Simulation summary

When the Fe-Sn compound Fe3Sn (space group P6_3/mmc) (-0.5% uniaxial strain parallel to [1-100]) is calculated with HSE06, the calculated electronic band gap is 0.00 eV.

When HfZr2S6 (hafnium zirconium sulfide) (space group C2/m) is calculated with GLLB-SC, the directional harmonic mean hole mass ⟨1/mh*⟩⁻¹ is 0.875 m0.

When RbLi2BrCl2 (space group Immm) (-1.6% uniaxial strain along [010]) is calculated with N12-SX (remark: doubtful), the directional harmonic mean hole mass ⟨1/mh*⟩⁻¹ is 1.522 m0.

We ran PBEsol on Fe3Sn2Ge (iron tin germanide) (space group P6/mmm) (spin-parallel state) and found that its density of electronic states g(E) within roughly 0.2 eV on either side of the Fermi level is 0.809 states/eV per atom and its maximum spin magnetic moment on a single atom is 1.590 Bohr magnetons.

When the Hf-Ir-Al compound HfIr5Al4 (space group P4/mmm) (+0.75% uniaxial strain parallel to [001]) is calculated with mBEEF, the density of electronic states g(E) within roughly 0.2 eV on either side of the Fermi level is 0.192 states/eV per atom, the elastic strain energy is 0.633 meV per atom and the uniaxial tensile stress (negative in compression) is 2.125 GPa.

When Li3NbS2Se2 (space group Cmm2) (-0.8% biaxial strain in the (100) plane) is calculated with SOGGA (remark: doubtful), the directional harmonic mean hole mass ⟨1/mh*⟩⁻¹ is 1.732 m0.

We ran MS2 on W3MoSi2 (space group Fmm2) and found that its density of electronic states g(E) within roughly 0.2 eV on either side of the Fermi level is 0.619 states/eV per atom.

We ran PBEsol on the Ti-Ni-Pt compound TiNi2Pt (space group P4/mmm) and found that its formation enthalpy is -0.68 eV/atom.

When marcasite FeS2 (space group Pnnm) is calculated with optB88-vdW, the electron band mass is 1.45 m0.

When RaSrSTe (space group R3m) is calculated with LDA, the electron band mass is 0.41 m0.

We ran HSE06 on AgBC4PN3 (space group R3m) (-1.2% uniaxial strain along [11-20]) (remark: doubtful) and found that its directional harmonic mean hole mass ⟨1/mh*⟩⁻¹ is 2.528 m0.

When the Ru-Pt-Cu-Al compound RuPtCuAl (space group F-43m) is calculated with MVS, the avg. Fermi velocity vF is 3.332 10⁵ m/s.

When CoCu2Al2 (space group Imm2) is calculated with PET-OMat-S (machine-learned potential) (remark: without LO-TO splitting), the highest phonon wavenumber at q = 0 (without LO–TO splitting) is 355 cm-1.

When PbTiAs2O8 (space group P-3) (cell parameters taken from BaTiAs2O8) is calculated with DD-RSH-CAM, the calculated direct gap Eg,dir is 5.814 eV and the median photon energy of the optical transitions is 9.433 eV.

When L12 PtCu3 (-1.5% uniaxial strain parallel to [110]) is calculated with MEAM (force field), the elastic strain energy is 1.328 meV per atom and the uniaxial tensile stress (negative in compression) is -2.305 GPa.

We ran HSE06 on RbMgAuTe2 (rubidium magnesium gold telluride) (space group I-4m2) (cell parameters taken from RbMgAgTe2) and found that its calculated electronic band gap is 1.61 eV.